Calculated properties

Interstitial Au in zinc-blende AlP [F-43m] (with the pure elements as reservoirs) was studied in DFT-HSE06 (remark: a lower state may be missing; not checked against measurements), where its defect formation energy E^f for a mid-gap Fermi level equals 2.30 eV, its favored charge state for the Fermi level at the gap center equals 1 e, its formation energy at the VBM for charge state +1 equals 1.16 eV, its formation energy at the VBM for charge state 0 equals 3.23 eV and its formation energy at the VBM for charge state -1 equals 5.39 eV. BaF2 [#225] (C1 (fluorite) structure, fully relaxed tensile deformation in the [110] direction) was studied in RPBE (remark: not checked against measurements; in r2SCAN an instability sets in before the peak), where its engineering strain corresponding to the ideal tensile strength equals 22.5 %. the loss of one H atom from adsorbed CH3OH to the Rh(211) surface, leaving CH2OH* and H*, at a CH2CHCH2 precoverage of 2.8 per nm² (cell cross-section 1.07 nm^2) was studied in harmonic transition-state theory on RPBE//rev-vdW-DF2 (remark: the reactant is unbound in this method, so this means little), where its log10 of the rate constant of the forward reaction in s⁻¹ at 200 °C equals 3.8, its log10 of the rate constant of the forward reaction in s⁻¹ at 300 °C equals 5.3 and its log10 of the rate constant of the forward reaction in s⁻¹ at 400 °C equals 6.4. The reaction Si-H + HCl → Si-Cl + H2 of one molecule with one Si-H bond in hydrogenated amorphous silicon carbonitride (SiCN:H) with 21% H (modelled as Si46N32C26H28) (at one 1.49 Å bond picked for a low transition state, with the attacked Si bonded to 1 H and 3 C, and the leaving H to 1 Si) was studied in rev-vdW-DF2 on r2SCAN+rVV10 geometries (remark: the same calculation in r2SCAN+rVV10 missed its lab check on reaction energies; the glass is a bond-switching model; this glass's gap and easiest reactions may be those of defects), where its net reaction energy (zero at infinitely separated molecule and glass, byproduct evolved as free gas, exothermic negative) equals -1.01 eV. the reaction Al(hfac)I* → AlI* + hfac* on Al/Cu-terminated θ-CuAl2(101) (hfac: hexafluoroacetylacetonate) was studied in r2SCAN+rVV10//rev-vdW-DF2 (remark: this method puts whole depositions too far uphill; the surface itself rearranges), where its reaction energy E_rxn, non-interacting separate adsorbates equals 0.74 eV. Within r2SCAN+rVV10, a surface Cu atom (bonded to 7 Cu, and to Cl of the adsorbate; 0.1 Å above the adsorbate-free surface's top heavy atom; one of 2 alike) beside the adsorbed product of the step SiH2Cl2 → SiH2Cl* + Cl* on pristine Cu(110) (0.93 nm⁻² coverage) (remark: the product may have lower forms) is found to have a smallest bonded Cu–Cu distance of 2.48 Å, a longest Cu–Cu bond of 2.57 Å and a d(Cu–Cl_ads) of 2.24 Å. Within DD-r2SCAN, B on Ga's site next to a vacancy of As in zinc-blende GaAs [F-43m] (net spin 0 μB at charge +1 and 1 μB at charge 0, in a metastable form at charge 0) (remark: such values missed their lab check) is found to have a vertical emission energy for radiative capture of an electron by the defect in charge state +1 of 0.26 eV, a vertical electron photoionization energy of the defect in charge state 0 of 0.59 eV, a vertical transition energy for radiative hole capture, initial charge state 0 of 0.75 eV and a vertical optical ionization energy, hole to the valence band, initial charge state +1 of 1.09 eV. Within ωB97X-D3(BJ), the gas-phase protolysis Mo((CH3)3CN)2(N(CH3)2)2 + HCOOH → Mo((CH3)3CN)2(N(CH3)2)(HCOO) + HN(CH3)2 is found to have a length of the reacting Mo–N bond in the first reactant of 1.96 Å, a Mayer bond order of the reacting Mo-N bond in the first reactant of 0.81, a Hirshfeld charge of Mo in the first reactant of 0.76 e, a length of the reacting H–O bond in the second reactant of 0.97 Å and a BO_Mayer(H–O) of the reacting bond in reactant 2 of 0.95.